Formula & System & Method & Remark & ¹⁷O quadrupolar coupling constant C_Q [MHz] \\
\hline
amorphous InGaZnO4 of low density (5.24 g/cm³) & O atom (bonded to 2 In and 2 Ga; to 2 In and 1 Ga without the defect; 2.61 Å from the defect) at an O vacancy holding one H (charge -1; as H on metal; the missing O was bonded to 1 In, 1 Ga and 1 Zn; nearest metals Ga at 1.7 Å, Zn at 1.9 Å, Zn at 2.9 Å, In at 3.2 Å and In at 3.6 Å) & HSE06 on r²SCAN geometries & such values missed their lab check; a learned potential made the glass; it may ionize in a larger cell; metals trap two of the electrons, and in HSE06 such forms are almost never as stable as charge +1 & 2.22 \\